First-principles data

Task: estimate the HISS result for chalcopyrite magnesium germanium diphosphide.
Answer: calculated largest energy gap near the Fermi level 2.367 eV and calculated HOMO-LUMO energy gap ΔEHL 2.367 eV
Experimentally, MgGeP2 (sphalerite, F-43m) has a band gap of 2.0 eV.

Q: What does PBEsol give for MgZnS2 (Pmn21)?
A: The calculated largest energy gap near the Fermi level is 2.643 eV and the calculated HOMO-LUMO energy gap ΔEHL is 2.643 eV.

Task: estimate the HSE06 result for the point defect P_Te (site 2 of 2) in Cu₂CdSnSeTe₃ (Cm) (8.33% P).
Answer: calculated largest energy gap near the Fermi level 0.567 eV and calculated HOMO-LUMO energy gap ΔEHL 0.000 eV

Task: estimate the HSE06 result for the neutral point defect v_Br in YInSnBr₆ (P312) (27-atom cell).
Answer: calculated largest energy gap near the Fermi level 1.636 eV, calculated HOMO-LUMO energy gap ΔEHL 1.568 eV, net spin magnetic moment per cell 1 μB and maximum atom-resolved spin moment 0.310 μB

Task: estimate the HSE06 result for the point defect Zn_Hg (site 1 of 3) in Cd₂Hg₅Te₇ (I4̄m2) (1 in 10).
Answer: calculated largest energy gap near the Fermi level 0.411 eV and calculated HOMO-LUMO energy gap ΔEHL 0.411 eV

Task: estimate the LDA result for As substituting for P in Cs2PSe5 (P-1) (1 in 4).
Answer: calculated largest energy gap near the Fermi level 1.231 eV and calculated HOMO-LUMO energy gap ΔEHL 1.231 eV

Task: estimate the HSE06 result for the point defect Cl_O (next to 2 Ge and 1 Ti) in TiGeO₄ (Pmc2₁) (1 in 16).
Answer: calculated largest energy gap near the Fermi level 4.068 eV, calculated HOMO-LUMO energy gap ΔEHL 0.255 eV and maximum atom-resolved spin moment 0.422 μB

Task: estimate the HSE06 result for Sb substituting for S (site 2 of 3) in Cu2MnSiS4 (Pmn21) (1 in 16).
Answer: calculated largest energy gap near the Fermi level 1.126 eV, calculated HOMO-LUMO energy gap ΔEHL 0.424 eV, net spin magnetic moment per cell 19 μB and maximum atom-resolved spin moment 4.484 μB

Q: What does HSE06 give for the neutral point defect v_O in Sr₃AlO₄H (I4/mcm) (36-atom cell)?
A: The calculated largest energy gap near the Fermi level is 3.124 eV and the calculated HOMO-LUMO energy gap ΔEHL is 3.124 eV.

Q: What does r²SCAN give for the point defect Al_Cu (site 2 of 2) in copper(II) tantalate (Immm) (1 in 4)?
A: The calculated largest energy gap near the Fermi level is 0.964 eV and the calculated HOMO-LUMO energy gap ΔEHL is 0.000 eV.
As measured, undoped CuTa2O6 (phase not stated) has a band gap of 2.4 eV (approximate).

Q: What does r²SCAN give for Ga3AlP2Sb2 (Pmm2)?
A: The calculated largest energy gap near the Fermi level is 0.576 eV and the calculated HOMO-LUMO energy gap ΔEHL is 0.576 eV.

Q: What does DD-PBE0 give for the point defect As_O in AgNCO (P2₁/m) (1 in 8)?
A: The calculated largest energy gap near the Fermi level is 2.007 eV, the calculated HOMO-LUMO energy gap ΔEHL is 1.917 eV, the net spin magnetic moment per cell is 1 μB and the maximum atom-resolved spin moment is 0.295 μB.